Within r²SCAN molecular dynamics, the recoil ejection of F from the surface of AlN(0001), with NH2 on three in four of the top Al atoms and NH3 on the rest, then modified (NH2 replaced by F: 1.0 per nm²) (kick along the outward normal to the F atom, which has 1 F-Al bond to the surface and lies 0.80 Å below the highest atom, 1.00 nm² cell at 0 K) (remark: not checked against measurements) is found to have an estimated kinetic energy remaining in the outward motion of F once free of the surface, given a recoil of 10.65 eV of 2.17 eV.